crystal & space group & case & method & remark & result \\
\hline
Sn$_{2}$Sb$_{2}$Te$_{5}$ & R3m & ε$_{biax}$ = +2% in the (0001) plane & r2SCAN+rVV10 & - & energy relative to the unstrained cell 5.609 meV/atom; mean in-plane stress, positive in tension 1.316 GPa \\
GaAlPSb & Pmm2 & - & LDA & - & lowest optical phonon at the zone centre (negative if imaginary) 73.94 cm⁻¹ \\
AlNbO$_{4}$ & I$\bar{4}$m2 & - & PBEsol & - & elastic constant C13 129.1 GPa; elastic constant C33 222.8 GPa; elastic constant C44 52.05 GPa; Poisson's ratio (Hill average) 0.338; longitudinal speed of sound in a polycrystal 7.845 km/s; transverse speed of sound in a polycrystal 3.880 km/s \\
Sb & Pm$\bar{3}$m & - & PBE+D3 & doubtful & density of states within about 0.2 eV of the Fermi level 0.509 states/eV per atom \\